Computed values

LDA on r²SCAN+rVV10 geometries gives a vacant O site at the 180° domain wall lying in the (010) plane of the polar o-phase (Pca2₁) of HfO$_2$ (with the tetragonal pattern kept and the polar layers in register, at +1% biaxial strain across the polar axis, charge +2, defect at (0.25, 0.75, 0.25) of the non-polar parent's cell, 3-fold O site, one defect per 53 Å² of wall, wall moving with oxygen staying in its cation tetrahedron) (remark: not checked against measurements; the wall slides freely from some places; uncorrected for its images' field, which can attract the wall) an overall energy barrier for the domain wall to pass the defect, easier direction of 0.824 eV and a maximum cumulative energy rise as the domain wall passes the defect, harder direction of 0.840 eV. r²SCAN gives hexagonal Re (rhenium) (space group P6$_3$/mmc, #194) (tensile loading in the [2$\bar{1}$$\bar{1}$0] direction, uniaxial stress state) (remark: not checked against measurements; in r2SCAN the structure is unstable, or nearly so, even before it's strained; the structure may change to another form before the highest stress; earlier instabilities weren't tested) an engineering strain at the peak of the tensile stress–strain curve of 14.2 %. PBEsol ΔSCF on HSE06 geometries gives a Si atom (bonded to 1 B at 2.05 Å and 3 Si at 2.38 to 2.39 Å; bonded to the added B; 1.7 Å into the Si from the Si/SiO2 interface at the channel's upper face) at a Si dangling bond (backed by two Si and one O) with B in place of the Si (charge 0; 1.0 Å into the Si from the Si/SiO2 interface at the channel's upper face) in a stack of HfO$_2$/SiO$_2$/(001) Si heterostructure (remark: atoms' shifts narrowly missed their lab check; one small model of the interface; the frozen core made Si's shifts 12% too large in test molecules) a Si 2p CLS vs. the same atom with the defect absent of -0.01 eV, a Si 2p core-level shift in the initial-state approximation, with respect to the same atom in the absence of the defect of -0.02 eV and a core-hole screening contribution to the Si 2p shift with respect to the same atom in the absence of the defect of 0.01 eV. DD-PBE0 on HSE06 geometries predicts that Ca on Zr's site next to Ta on Zr's site in monoclinic ZrO2 (space group P21/c) (charge 0, spin 1/2, about C1 symmetry, nucleus: O with 2 Zr at 2.01 Å and 1 Ca at 2.31 Å, 2.89 Å from the atom with the most spin) (remark: this charge is never the stable one) has an isotropic hyperfine interaction with the oxygen-17 nucleus of -3.12 MHz, an anisotropic ¹⁷O hyperfine coupling constant b (A∥ = a + 2b) of -4.38 MHz, a quadrupolar coupling constant χ of oxygen-17 of 1.34 MHz and a spin-up minus spin-down electron count in the atom's Voronoi cell of 0.024 electrons. LAK on r²SCAN geometries predicts that a Ga atom (bonded to 5 O; to 4 O without the defect; 2.48 Å from the defect) at interstitial H (charge -1; as a hydroxyl; nearest metals Zn at 2.4 Å, Ga at 2.5 Å, Ga at 2.5 Å, Ga at 2.6 Å and Zn at 3.3 Å) in amorphous In-Ga-Zn-O (In:Ga:Zn = 2:1:3) (remark: such values missed their lab check; a learned potential made the glass; metals trap two of the electrons, and in HSE06 such forms are almost never as stable as charge +1; includes a lasting rearrangement of the glass) has a gallium-71 quadrupolar coupling C_Q of -15.5 MHz. DD-r²SCAN predicts that Se on O's site in bixbyite In2O3 (space group Ia-3) (net spin 1 μB at charge +3 and 0 μB at charge +2, in a metastable form at charge +2) (remark: it has rearranged away from the named sites; one charge is never the lowest (negative U)) has a ΔQ in the one-dimensional configuration coordinate diagram (+3/+2) of 5.60 amu^½ Å and a ΔR$_{max}$ between charge states +3 and +2 of 0.38 Å. HSE predicts that the (Vac$_{\mathrm{Si}}$–Sb$_{\mathrm{Si}}$) defect complex in silicon-I (lowest formation energy configuration for each q) (remark: the spin is unsure; a charge isn't stable at this strain) has a charge transition level ε(0/-1) relative to the VBM at -2% biaxial strain in the (001) plane, most favorable defect orientation of 0.938 eV and a charge transition level ε(0/-1) relative to the VBM at +2% biaxial strain in the (001) plane, most favorable defect orientation of 0.804 eV. harmonic transition-state theory on RPBE//rev-vdW-DF2 predicts that Rh(100): cyclo[CH$_2$CH$_2$CH$_2$CHCH]* → cyclo[CH$_2$CH$_2$CHCHCH]* + H* has a log10 of the forward rate constant in s⁻¹ at 200 °C of 9.9, a log10 of the forward rate constant in s⁻¹ at 300 °C of 10.5, a log10 of the forward rate constant in s⁻¹ at 400 °C of 10.9, a log10 of the reverse reaction rate per site in s⁻¹ at unit coverages and 300 °C of 7.7 and a log10 of the fraction of gas-phase collisions with the surface that lead to reaction at 300 °C of -4.7. optB88-vdW on rev-vdW-DF2 geometries predicts that an ordered monolayer of the thiol C11H25NS (R-SH → RS* + H*, R = 11-aminoundecyl, H* on a surface anion) on unmodified GaN (10$\bar{1}$0) surface (molecules packed at 2.43 per nm², 2 to a cell) (remark: not checked against measurements) has a per-molecule reaction energy ΔE$_r$ (from the uncoated surface and gaseous reactant, ΔE$_r$ < 0 favorable) of -4.02 eV. DD-PBE0 + transition-state theory with r²SCAN prefactors predicts that Cl on O's site in amorphous In-Zn oxide (In:Zn = 1:1) (mean over sites) (remark: a learned potential made the glass; not checked against measurements; a lower hop is often missed; one hop doesn't show how mobile it is) has a log₁₀(k/s⁻¹) for the lowest-barrier Cl hop to another site, q = +1, 100 °C of -15.2, a log₁₀(k/s⁻¹) for the lowest-barrier Cl hop to another site, q = +1, 250 °C of -7.1 and a log₁₀(k/s⁻¹) for the lowest-barrier Cl hop to another site, q = +1, 400 °C of -2.6. HSE06 on r²SCAN geometries predicts that Ge:Ti (Fd-3m, [Ti] = 3.4×10²⁰ cm⁻³, 0.781% of Ge sites) (periodic dopants in the neutral charge state, undoped r2SCAN lattice vectors, spin-orbit effects omitted, bottom of the conduction band taken at L) (remark: not checked against measurements) has a valence-band shift ΔE$_v$ relative to the undoped crystal, aligned at the host cores of -0.071 eV, a fraction of spectral weight preserved at the valence band edge of 93 %, a Ti character of the VBM of 3.4 %, a host-core-aligned shift of the conduction band minimum (CBM) with doping of 0.032 eV, a band-unfolding weight of the CBM state of 94 % and a CBM weight on Ti of 0.2 %. HSE gives Ge on Si's site next to Mg on Si's site in β-Si3N4 (space group P63/m) (charge -1, spin 1/2, about Cs symmetry, nucleus: N with 1 Si at 1.73 Å, 1 Ge at 1.82 Å and 1 Mg at 2.00 Å, with the most spin) a smallest-magnitude principal value of the ¹⁴N hyperfine tensor of -11.4 MHz, a ¹⁴N principal hyperfine coupling constant (middle by magnitude) of -11.9 MHz, a largest-magnitude principal value of the ¹⁴N hyperfine tensor of 99.4 MHz and a core-polarization correction to the ¹⁴N Fermi-contact hyperfine coupling of -36.7 MHz.